At the PBEsol ΔSCF on HSE06 geometries level, a Si atom (bonded to 1 O at 1.65 Å, 2 Si at 2.32 to 2.35 Å and 1 Sb at 2.63 Å; bonded to the added Sb; 0.6 Å into the Si0.75Ge0.25 from the Si0.75Ge0.25/SiO2 interface at the channel's lower face) at a Si dangling bond (backed by two Ge and one Si) with Sb in place of the Si (charge 0; 0.2 Å into the Si0.75Ge0.25 from the Si0.75Ge0.25/SiO2 interface at the channel's lower face) in a stack of HfO2/SiO2 on Si0.75Ge0.25(001) strained to Si (remark: atoms' shifts narrowly missed their lab check; one small model of the interface; the alloy is an ordered stand-in; the frozen core made Si's shifts 12% too large in test molecules) shows a Si 2p binding energy shift referenced to the average in the interior of defect-free Si0.75Ge0.25 of 0.82 eV, a ΔE_init(Si 2p) relative to the mean binding energy inside defect-free Si0.75Ge0.25 of 0.52 eV and a screening part of ΔBE(Si 2p) vs. avg. BE inside defect-free Si0.75Ge0.25 of 0.30 eV.